Computed values

crystal	symmetry	case	method	result	measured
rhombohedral Ti₅Ta₂Si₂N₁₀	R3̄m	spin-restricted	r2SCAN meta-GGA	volumetric mass density 6.93 g/cm^3; cohesive energy per atom 6.68 eV per atom; density of states at the Fermi level 0.204 per eV per atom	-
triclinic K₂Mg[B₆O₇(OH)₆]₂·4H₂O	P1̄	-	r2SCAN meta-GGA	volumetric mass density 2.05 g/cm^3; formation energy with respect to competing phases -1 meV/atom; cohesive energy per atom 5.14 eV per atom	-
rhombohedral Pb₂₆BeS₂₇	R3m	spin-restricted	r2SCAN+rVV10	volumetric mass density 7.35 g/cm^3; cohesive energy per atom 3.75 eV per atom	-
PbBe4Hf4Te4	C2/m	-	r2SCAN+rVV10	volumetric mass density 8.86 g/cm^3; formation energy with respect to competing phases 100 meV/atom; cohesive energy per atom 4.77 eV per atom; density of states at the Fermi level 0.26 per eV per atom	-
tetragonal VO₂Cl	P4/n	-	r2SCAN+rVV10	volumetric mass density 2.80 g/cm^3; cohesive energy per atom 5.11 eV per atom	VO2Cl (phase not stated): density = 2.29 g/cm³ (293 K, pycnometry)
rhombohedral Ti₅C₄N	R3̄m	-	r2SCAN meta-GGA	volumetric mass density 5.00 g/cm^3; formation energy with respect to competing phases 8 meV/atom; cohesive energy per atom 7.05 eV per atom; density of states at the Fermi level 0.20 per eV per atom	-
triclinic Cu₇S₄	P1	-	r2SCAN meta-GGA	volumetric mass density 5.54 g/cm^3; formation energy with respect to competing phases 33 meV/atom; cohesive energy per atom 3.76 eV per atom; density of states at the Fermi level 0.45 per eV per atom	Cu7S4 (anilite, Pnma): density = 5.68 g/cm³ (calculated from X-ray cell)
Cs2CrO4	Pnma	-	r2SCAN+U	volumetric mass density 4.25 g/cm^3; formation energy with respect to competing phases -193 meV/atom	density = 4.23 g/cm³ (298 K)
hexagonal ordered MoSe₀.₅S₁.₅	P6₃/mmc	-	r2SCAN+rVV10	volumetric mass density 5.42 g/cm^3; formation energy with respect to competing phases 1 meV/atom; cohesive energy per atom 4.90 eV per atom	-
CuMg2AlSe4	Pmn21	-	r2SCAN+rVV10	volumetric mass density 3.99 g/cm^3; formation energy with respect to competing phases 28 meV/atom; cohesive energy per atom 3.87 eV per atom	-
hexagonal InMo₃S₃	P6₃/m	-	r2SCAN+rVV10	volumetric mass density 5.93 g/cm^3; formation energy with respect to competing phases 42 meV/atom; cohesive energy per atom 4.87 eV per atom	-
triclinic CuIn₁₁W₁₂O₄₈	P1	-	HSE06 hybrid DFT	volumetric mass density 8.32 g/cm^3; formation energy with respect to competing phases 86 meV/atom	-
trigonal K₈Zr₁₈N₂₇	P3̄m1	-	r2SCAN meta-GGA	volumetric mass density 5.02 g/cm^3; formation energy with respect to competing phases 18 meV/atom; cohesive energy per atom 6.04 eV per atom; density of states at the Fermi level 0.28 per eV per atom	-
monoclinic ordered AgInSe₀.₅S₁.₅	C2	-	r2SCAN+rVV10	volumetric mass density 5.15 g/cm^3; formation energy with respect to competing phases 7 meV/atom; cohesive energy per atom 3.48 eV per atom	-
CrAsO4	Cmcm	-	r2SCAN meta-GGA	volumetric mass density 4.77 g/cm^3; formation energy with respect to competing phases 21 meV/atom; cohesive energy per atom 4.72 eV per atom	-
tetragonal Ta₂Fe₃Co₄Pd₉	P4/mmm	-	r2SCAN meta-GGA	volumetric mass density 11.50 g/cm^3; formation energy with respect to competing phases 185 meV/atom; cohesive energy per atom 4.90 eV per atom; density of states at the Fermi level 0.81 per eV per atom	-